First-principles data

| Compound | Case | Theory | Remark | Lattice constant a [Å] | Lattice constant c [Å] |
|---|---|---|---|---|---|
| wurtzite AlN with compensating vacancies on 4.17% of the cation sites and compensating vacancies on 4.17% of the N sites | stress-free, Al46N46 cell | r2SCAN+rVV10 | - | 3.123 | 4.979 |
| layered hexagonal (held flat) AlN with Er on 25% of the cation sites | stress-free, one quasi-random Al36Er12N48 cell | PBEsol | not checked against measurements | 3.456 | 4.426 |